Simulation summary

Sr₃Co₂TiO₉ (space group C2); r2SCAN+U; number of electrons in occupied 3d states per Co atom: 6.8; occupied Co 3d band center relative to the Fermi level: -4.83 eV; number of electrons in occupied 3d states per Ti atom: 2.0; occupied Ti 3d band center relative to the Fermi level: -3.23 eV; number of electrons in occupied 2p states per O atom: 5.1; occupied O 2p band center relative to the Fermi level: -2.35 eV
Na₅Pr₄Ge₄O₁₆F (space group I-4); DFT (r2SCAN); number of electrons in occupied 2p states per O atom: 5.0; centroid of the occupied O 2p PDOS (E_VBM = 0): -1.55 eV; number of electrons in occupied 2p states per F atom: 5.6; centroid of the occupied F 2p PDOS (E_VBM = 0): -3.10 eV
Ca₃ZrZn₄ (space group P4/mmm); DFT (r2SCAN); number of electrons in occupied 4d states per Zr atom: 3.6; occupied Zr 4d band center relative to the Fermi level: -1.68 eV; number of electrons in occupied 3d states per Zn atom: 10; occupied Zn 3d band center relative to the Fermi level: -7.22 eV
CsAuPaTe₃ (space group Cmcm); r2SCAN+rVV10; number of electrons in occupied 5p states per Cs atom: 6.0; centroid of the occupied Cs 5p PDOS (E_VBM = 0): -9.22 eV; number of electrons in occupied 5d states per Au atom: 9.7; centroid of the occupied Au 5d PDOS (E_VBM = 0): -4.45 eV; number of electrons in occupied 6d states per Pa atom: 2.6; number of electrons in occupied 5f states per Pa atom: 1.9
Ca2Ni3AgAs4 (space group P-4m2); DFT (r2SCAN); number of electrons in occupied 3d states per Ni atom: 8.9; occupied Ni 3d band center relative to the Fermi level: -1.99 eV; number of electrons in occupied 4d states per Ag atom: 9.8; occupied Ag 4d band center relative to the Fermi level: -5.45 eV; number of electrons in occupied 4s states per As atom: 1.7; occupied As 4s band center relative to the Fermi level: -11.53 eV
Rh₃Zn₂Sn (space group P-3m1); DFT (r2SCAN); number of electrons in occupied 4d states per Rh atom: 8.7; occupied Rh 4d band center relative to the Fermi level: -2.45 eV; number of electrons in occupied 3d states per Zn atom: 10; occupied Zn 3d band center relative to the Fermi level: -7.17 eV; number of electrons in occupied 5s states per Sn atom: 1.3; occupied Sn 5s band center relative to the Fermi level: -8.73 eV
YNi₂Sb (space group P6₃/mmc); DFT (r2SCAN); number of electrons in occupied 4d states per Y atom: 2.3; occupied Y 4d band center relative to the Fermi level: -2.56 eV; number of electrons in occupied 3d states per Ni atom: 8.9; occupied Ni 3d band center relative to the Fermi level: -1.87 eV; number of electrons in occupied 5s states per Sb atom: 1.5; occupied Sb 5s band center relative to the Fermi level: -10.64 eV
BaAl (space group R-3m); r2SCAN+rVV10; number of electrons in occupied 5p states per Ba atom: 6.0; occupied Ba 5p band center relative to the Fermi level: -14.26 eV; number of electrons in occupied 3p states per Al atom: 2.8; occupied Al 3p band center relative to the Fermi level: -1.77 eV
La₂NiPt₆Ge (space group C2/m); DFT (r2SCAN); number of electrons in occupied 5d states per Pt atom: 9.0; occupied Pt 5d band center relative to the Fermi level: -3.30 eV; number of electrons in occupied 4s states per Ge atom: 1.4; occupied Ge 4s band center relative to the Fermi level: -9.69 eV; number of electrons in occupied 4p states per Ge atom: 2.8; occupied Ge 4p band center relative to the Fermi level: -4.25 eV
Cs₂Hg₂SnBr₄ (space group I4/mmm); r2SCAN+rVV10; number of electrons in occupied 5p states per Cs atom: 6.0; occupied Cs 5p band center relative to the Fermi level: -8.91 eV; number of electrons in occupied 5d states per Hg atom: 10; occupied Hg 5d band center relative to the Fermi level: -6.81 eV; number of electrons in occupied 5s states per Sn atom: 1.9; occupied Sn 5s band center relative to the Fermi level: -6.46 eV
Y2IrPdIn4 (space group Amm2); DFT (r2SCAN); number of electrons in occupied 5s states per In atom: 1.1; occupied In 5s band center relative to the Fermi level: -6.08 eV; number of electrons in occupied 5p states per In atom: 2.2; occupied In 5p band center relative to the Fermi level: -2.91 eV
Mg2Sn (space group Pnma); DFT (r2SCAN); number of electrons in occupied 5s states per Sn atom: 1.7; occupied Sn 5s band center relative to the Fermi level: -7.64 eV; number of electrons in occupied 5p states per Sn atom: 4.4; occupied Sn 5p band center relative to the Fermi level: -2.44 eV
Sr₂Au₄InGe₃ (space group P-4m2); DFT (r2SCAN); number of electrons in occupied 4s states per Ge atom: 1.7; occupied Ge 4s band center relative to the Fermi level: -8.53 eV; number of electrons in occupied 4p states per Ge atom: 3.2; occupied Ge 4p band center relative to the Fermi level: -3.15 eV
Cs₄CdSb₂Cl₁₂ (space group R-3m); r2SCAN+rVV10; number of electrons in occupied 5p states per Sb atom: 2.0; number of electrons in occupied 3p states per Cl atom: 5.6; centroid of the occupied Cl 3p PDOS (E_VBM = 0): -2.45 eV
MgNiGe₂O₆ (space group C2/c); r2SCAN+U; number of electrons in occupied 3d states per Ni atom: 8.2; centroid of the occupied Ni 3d PDOS (E_VBM = 0): -2.15 eV; number of electrons in occupied 4s states per Ge atom: 0.5; centroid of the occupied Ge 4s PDOS (E_VBM = 0): -7.88 eV; number of electrons in occupied 4p states per Ge atom: 1.0; centroid of the occupied Ge 4p PDOS (E_VBM = 0): -4.80 eV
RhIn₃ (space group Pnma); DFT (r2SCAN); number of electrons in occupied 4d states per Rh atom: 8.5; occupied Rh 4d band center relative to the Fermi level: -2.61 eV; number of electrons in occupied 5s states per In atom: 1.1; occupied In 5s band center relative to the Fermi level: -5.78 eV; number of electrons in occupied 5p states per In atom: 1.9; occupied In 5p band center relative to the Fermi level: -3.68 eV
Au₅In₄Sn (space group I4/m); DFT (r2SCAN); number of electrons in occupied 5d states per Au atom: 9.6; occupied Au 5d band center relative to the Fermi level: -4.73 eV; number of electrons in occupied 5s states per In atom: 1.5; occupied In 5s band center relative to the Fermi level: -5.07 eV; number of electrons in occupied 5p states per In atom: 1.8; occupied In 5p band center relative to the Fermi level: -3.72 eV
MnBr₂·4H₂O (space group P2₁/c); r2SCAN+U+rVV10; number of electrons in occupied 3d states per Mn atom: 5.2; centroid of the occupied Mn 3d PDOS (E_VBM = 0): -2.20 eV; number of electrons in occupied 2p states per O atom: 5.0; centroid of the occupied O 2p PDOS (E_VBM = 0): -5.29 eV; number of electrons in occupied 1s states per H atom: 0.4; centroid of the occupied H 1s PDOS (E_VBM = 0): -7.95 eV
Sc₄Si₃ (space group I-43d); DFT (r2SCAN); number of electrons in occupied 3d states per Sc atom: 1.8; occupied Sc 3d band center relative to the Fermi level: -2.03 eV; number of electrons in occupied 3p states per Si atom: 3.4; occupied Si 3p band center relative to the Fermi level: -2.30 eV
Nb₆Zn₇ (space group R-3m); DFT (r2SCAN); number of electrons in occupied 4d states per Nb atom: 4.6; occupied Nb 4d band center relative to the Fermi level: -1.70 eV; number of electrons in occupied 3d states per Zn atom: 9.9; occupied Zn 3d band center relative to the Fermi level: -7.29 eV
Co2NiGa (space group Cmcm); DFT (r2SCAN); number of electrons in occupied 4p states per Ga atom: 2.7; occupied Ga 4p band center relative to the Fermi level: -4.17 eV
Ga₃Ge (space group Fm-3m); DFT (r2SCAN); number of electrons in occupied 4p states per Ge atom: 2.3; occupied Ge 4p band center relative to the Fermi level: -3.73 eV
Ba₂Mn₃Sb₂O₂ (space group I4/mmm); DFT (r2SCAN); number of electrons in occupied 5p states per Sb atom: 4.5; occupied Sb 5p band center relative to the Fermi level: -3.19 eV; number of electrons in occupied 2p states per O atom: 5.3; occupied O 2p band center relative to the Fermi level: -4.22 eV
CsRb3K4Br8 (space group R-3m); r2SCAN+rVV10; number of electrons in occupied 5p states per Cs atom: 6.0; centroid of the occupied Cs 5p PDOS (E_VBM = 0): -6.19 eV; number of electrons in occupied 4p states per Rb atom: 6.0; centroid of the occupied Rb 4p PDOS (E_VBM = 0): -8.83 eV; number of electrons in occupied 3p states per K atom: 6.0; centroid of the occupied K 3p PDOS (E_VBM = 0): -11.45 eV